Simulation summary

formula, space group, case, method, distance between Li and its nearest neighbor O in the 0 charge state [Å], off-center displacement of Li (charge state 0) [Å], distance between Li and its nearest neighbor O in the -2 charge state [Å], off-center displacement of Li (charge state -2) [Å]
hexagonal La2O3, "P-3m1, No. 164", Li on the La site (Li_La), r²SCAN, 1.99, 0.58, 2.06, 0.74